otherwise H-passivated Si(001)-2×1 surface, reaction AsH3(g) → AsH2* + H* (dissociative adsorption; AsH2 goes to the Si atom and H to the Ge atom) at the two atoms of one dimer (bare Si and bare Ge), 2.36 nm² simulation cell; r2SCAN+rVV10 (remark: this method missed its lab check on barriers); E_a from the adsorbed state 0.57 eV; E_TS − E(separated reactants) -0.32 eV; reverse activation energy 1.93 eV
isolated neutral He–N atom pair, classical trajectories on the repulsive branch of the lowest potential curve found, at the stated c.m. energy; scalar-relativistic Hartree-Fock (remark: not checked against measurements); cross section for momentum transfer at an energy of 100 eV 0.581 Å²; cross section for momentum transfer at an energy of 300 eV 0.257 Å²; cross section for momentum transfer at an energy of 1000 eV 0.0763 Å²; cross section for momentum transfer at an energy of 3000 eV 0.0185 Å²
gas-phase reaction CH3CH2OH + Si(OH)(OSiH3)3 → H2O + Si(OSiH3)3(OCH2CH3), second reactant: a molecular model of a lone silanol; surface modeled: silica; ωB97M-V//ωB97X-D3(BJ) (remark: not checked against measurements); ΔH‡ (298 K, singlet path, vs. separated reactants) 67.3 kJ mol⁻¹
NiAl (nickel monoaluminide) in Pm3̄m, free-standing 0.86 nm diameter [110] nanowire, 20-atom Al₁₀Ni₁₀ repeat unit, axial transport at 300 K; r²SCAN (remark: not checked against measurements); ballistic conductance for a Fermi level shift of -0.2 eV 3.53 G₀; ballistic conductance for a Fermi level shift of -0.1 eV 4.99 G₀; ballistic conductance for a Fermi level shift of +0.1 eV 5.42 G₀; ballistic conductance for a Fermi level shift of +0.2 eV 7.43 G₀
vapor-phase conversion of ZrF₄ and SiH₃ into ZrF₃ and SiH₃F by an abstraction mechanism; CCSD(T)//ωB97X-D3(BJ) (remark: the same calculation in ωB97M-V missed its lab check on activation energies; its basis overbinds saddles with such heavy atoms, so the barrier is probably too low); ΔH‡(298 K) relative to separated reactants on the doublet surface 42.9 kJ mol⁻¹
an O dangling bond (backed by two Hf) near the interface of amorphous HfO2 on monolayer WS2, 1.2 Å into the amorphous HfO2 from interface 1, Fermi level at the VBM of monolayer WS2, against H2 molecules; HISS (remark: one site in one model; not checked against measurements); defect formation energy from the H-passivated site, charge state 0 2.85 eV; defect formation energy from the H-passivated site, charge state -1 3.00 eV
bixbyite diindium trioxide in Ia3̄, Cr_In, on In bonded to 6 O at 2.19 Å on average, magnetization 2 μB per cell at charge +1 and 3 μB per cell at charge 0, not the lowest-energy form at charge 0; DD-r2SCAN (remark: the host also self-traps holes; such barriers missed their lab check, and real ones can be far lower); height of the crossing point above the initial-state minimum in the configuration coordinate diagram, hole capture at q = 0 0.12 eV; Marcus activation energy for hole capture by the defect in charge state 0 0.07 eV
amorphous InGaZnO4 (cooled at 3 K/ps), Ga atom (bonded to 4 O; 1.95 Å from the defect) at an O vacancy (charge +2; the missing O was bonded to 2 Ga and 1 Zn; nearest metals Ga at 1.9 Å, Ga at 2.0 Å, Zn at 2.7 Å, Zn at 2.8 Å and Zn at 3.2 Å); r²SCAN (remark: such values missed their lab check; a learned potential made the glass); quadrupole interaction constant C_Q of the ⁷¹Ga nucleus 16.8 MHz; EFG asymmetry parameter η 0.46